Calculated properties

Compound  Space group  Case  expt.  Method  Result
Hf2 Nb1 S8 Sn1  P2/m  -2% strain applied along the [001] axis  -  rVV10  average volume per atom 22.1 Å^3/atom
C5H4Br2OS2  C2/c  3 GPa  -  rVV10  hole conductivity effective mass (directional harmonic mean) 0.750 m₀
Al2O3 (alumina)  Pbca  -  Al2O3 (hR10, R-3c): band gap 8.7 eV (ceramic, >99% purity)  r2SCAN  theoretical direct gap E_g,dir 6.709 eV
PdZn  Pmmn  -  -  WC  density of states within about 0.2 eV of the Fermi energy 0.323 states/eV per atom; Fermi velocity averaged over the Fermi surface 8.413 10⁵ m/s
Ca2 Ge1 S4  P21/m  +1.2% strain applied along the [001] axis  -  PET-MAD-S 1.6 (machine-learned potential)  average volume per atom 23.2 Å^3/atom
Co3 W1  P-6m2  -  -  HSE06  net magnetization 1.39 μB per atom
Ca1 Se2  Pna21  -  -  PBEsol  average volume per atom 25.3 Å^3/atom
Ag1 Au1 Ga4 Pt2  Pm  -1% isotropic strain within the (010) plane  -  PET-OMat-S (machine-learned potential)  average volume per atom 17.3 Å^3/atom